Calculated properties

substitutional Si on the C site near the SiO$_{2}$/4H-SiC(1-100) interface, 0.2 Å into the amorphous SiO2 from interface 1, at a site bonded to 1 O + 3 Si by HISS (remark: one site in one model; includes a wider rearrangement of the stack; the same calculation in HSE06 missed its lab check) => +2/+1 CTL referenced to the 4H-SiC VBM 0.05 eV